reduced-density amorphous InGaZnO4 (ρ = 4.75 g cm⁻³), O atom (bonded to 2 In and 1 Ga; 3.64 Å from the defect) at an O vacancy (charge +2; the missing O was bonded to 1 In and 1 Ga; nearest metals In at 2.4 Å, Ga at 2.5 Å, In at 3.0 Å, Ga at 3.3 Å and Zn at 3.3 Å) by HSE06 on r2SCAN geometries (remark: such values missed their lab check; a learned potential made the glass; includes a lasting rearrangement of the glass) → C_Q(¹⁷O) 5.62 MHz